First-principles data

| Formula | Case | Functional | Remark | Length of the new H-Ti bond in the product [angstrom] |
|---|---|---|---|---|
| amorphous TiO2 with 4.1 OH per 100 Å² of surface | reaction C4H12NOSi* + H2 → C4H13NOSi + H* at a full inhibitor layer of bis(dimethylamino)dimethylsilane (bound by SiMe2(NMe2)2 + H* → SiC4H12N* + C2H7N; 2.0 per nm²), slab cell with a surface area of 1.46 nm² | r2SCAN+rVV10 | one patch of a glass that a learned potential made | 1.71 |